Computed values

Formula & Symmetry & System & Theory & Remark & Electron affinity [eV] \\
\hline
monoclinic MgZnSi$_2$O$_6$(001) & C2/c & 7.4 Å film & N12 & - & 3.36 \\
monoclinic SnZnO$_2$(010) & Pm & 15.3 Å film & HSE & - & 2.85 \\
tetragonal Mg$_2$SnSiP$_4$(100) & I$\bar{4}$ & 11.6 Å film & GGA-PBEsol & - & 3.91 \\
IrIn2BiO8 & Cmmm & (010) surface, 3.5 Å film & HSE & not the ground state & 5.18 \\
monoclinic CaTiF$_6$ (calcium hexafluorotitanate) & C2/m & (100) face, 8.2 Å film & HSEsol & - & 4.15 \\
tetragonal BeCd$_3$S$_4$(100) & I$\bar{4}$2m & 8.4 Å film & r2SCAN+rVV10 & - & 5.41 \\
KGaPo2 & I4/mcm & (101) surface, 5.5 Å film & HSE & - & 2.56 \\
monoclinic In$_2$GaTeSe$_2$ & Cm & 2D slab, 2 layers & HSE06+D3 & doubtful & 3.80 \\
BaMgF$_4$ (barium magnesium fluoride) & - & (010) surface slab, about 7 Å thick, with Cl for the outermost F & HISS & - & 2.55 \\
monoclinic Mg$_2$Cd$_2$STe$_3$(010) & Cm & 8.9 Å film & HSE & - & 3.41 \\
monoclinic Ba$_2$ThAg$_2$Se$_5$(010) & C2/m & 4.3 Å film & HSE & - & 2.59 \\
trigonal KMgSbCl$_6$(11$\bar{2}$0) & P312 & 13.4 Å film & GGA-PBEsol & - & 3.55 \\
BaAlSnH & - & (11$\bar{2}$0) surface slab, about 11 Å thick (on the ordered crystal's own axes), with Cl for the outermost H & r²SCAN & - & 3.59 \\
tetragonal Cu$_2$CrSe$_4$ & I$\bar{4}$2m & 2D slab, 3 layers & LDA & - & 5.07 \\
tetragonal Rb$_2$AgBiCl$_6$ (rubidium silver bismuth chloride) & I4/m & (100) face, 11.0 Å film & r2SCAN+D3(BJ)-ATM & - & 3.80 \\
tetragonal Ga$_2$AlNP$_2$(100) & I$\bar{4}$m2 & 3.6 Å film & r²SCAN & - & 3.92 \\
tetragonal SnHg$_3$S$_4$(100) & I$\bar{4}$2m & 12.0 Å film & r²SCAN & - & 4.28 \\
monoclinic Ga$_3$Al$_2$P$_4$Sb(010) & Cm & 7.9 Å film & LDA & - & 4.27 \\
monoclinic Ge$_3$AsP$_2$ & C2/m & 2D slab, 2 layers & HSE06+D3(BJ) & - & 3.74 \\
Fe2O3 & - & (100) film, about 10 Å thick, with Al for the outermost Fe & HSE & doubtful & 3.65 \\
monoclinic BaAs$_2$P(001) & C2/m & 13.5 Å film & HSE & - & 3.14 \\
monoclinic Sr$_2$Sc$_2$O$_5$(110) & C2/m & 7.7 Å film & r²SCAN & - & 0.71 \\
rhombohedral Hf$_3$SSe$_2$Te$_3$ & R3 & 2D slab, 2 layers & HSE06+D3(BJ) & - & 4.62 \\
rhombohedral SrCaNCl(11$\bar{2}$0) & R3m & 7.5 Å film & HISS & - & 1.25 \\